{"formula": "BaMo2O2(P2O7)2", "sg": "No. 14", "xc": "r²SCAN+U", "hole effective mass along c [m₀]": 21}
{"formula": "Pb3Po2Br2", "sg": "C2/m", "xc": "r²SCAN+rVV10", "hole mass along the b-axis [m₀]": 0.11, "hole effective mass m_h* at 10° from [100] [m₀]": 0.21, "m_h* (10° from c*) [m₀]": 3.2}
{"formula": "zinc gallium telluride", "sg": "No. 111", "xc": "r²SCAN+rVV10", "effective mass of holes in the a–b plane [m₀]": 0.48, "hole effective mass along c [m₀]": 0.64}
{"formula": "NaAuP2", "sg": "No. 15", "xc": "DFT-r2SCAN", "hole effective mass m_h* at 8° from the (100) normal [m₀]": 0.12, "hole band mass in a direction inclined at 8° to [001] [m₀]": 1.3, "hole mass along the b-axis [m₀]": 4.7}
{"formula": "C7H5N3S2", "sg": "No. 14", "xc": "r²SCAN+rVV10", "hole mass along the b-axis [m₀]": 3.2, "hole band mass in a direction inclined at 17° to [001] [m₀]": 9.6, "hole effective mass m_h* at 17° from the (100) normal [m₀]": 23}
{"formula": "zinc germanium dinitride", "sg": "No. 122", "xc": "DFT-r2SCAN", "effective mass of holes in the a–b plane [m₀]": 1.1, "hole effective mass along c [m₀]": 0.61}
{"formula": "AlCrSe3", "sg": "Pnma", "xc": "DFT-r2SCAN", "hole mass along the b-axis [m₀]": 2.8, "hole effective mass along the a axis [m₀]": 7.1, "hole effective mass along c [m₀]": 9.2}
{"formula": "BaPtV2O8", "sg": "No. 12", "xc": "DFT-r2SCAN", "hole mass along the b-axis [m₀]": 1.2, "hole effective mass along c [m₀]": 2.8}
{"formula": "Ca2CuWO6", "sg": "No. 14", "xc": "DFT-r2SCAN", "hole mass along the b-axis [m₀]": 0.79, "hole effective mass along the a axis [m₀]": 0.86}
{"formula": "Tl2MnSnCl6", "sg": "No. 148", "xc": "r²SCAN+U+rVV10", "effective mass of holes in the a–b plane [m₀]": 1.5, "hole effective mass along c [m₀]": 1.6}
{"formula": "copper(II) molybdate", "sg": "No. 14", "xc": "DFT-r2SCAN", "hole mass along the b-axis [m₀]": 5.8, "hole effective mass m_h* at 2° from [100] [m₀]": 27, "m_h* (2° from c*) [m₀]": 43}
{"formula": "NaBiMoO4(SO4)", "sg": "No. 82", "xc": "DFT-r2SCAN", "effective mass of holes in the a–b plane [m₀]": 1.2, "hole effective mass along c [m₀]": 4.2}
{"formula": "Ca2ZnSbP", "sg": "No. 11", "xc": "r²SCAN+rVV10", "hole mass along the b-axis [m₀]": 0.096, "hole effective mass m_h* at 8° from the (100) normal [m₀]": 0.70, "hole band mass in a direction inclined at 8° to [001] [m₀]": 0.75}
{"formula": "CrAmOS2", "sg": "C2/m", "xc": "DFT-r2SCAN", "m_h* (25° from c*) [m₀]": 1.5, "effective mass of holes at an angle of 9° to [10−1] [m₀]": 5.9, "hole mass along the b-axis [m₀]": 9.6}
{"formula": "Rb2Pm2HfSe6", "sg": "No. 12", "xc": "r²SCAN+rVV10", "hole mass along the b-axis [m₀]": 0.44, "hole effective mass along the a axis [m₀]": 0.55, "m_h* (⊥ ab plane) [m₀]": 11}
{"formula": "La2MnSbO7", "sg": "No. 74", "xc": "r²SCAN+U", "hole effective mass along c [m₀]": 0.77, "hole effective mass along the a axis [m₀]": 5.4, "hole mass along the b-axis [m₀]": 5.5}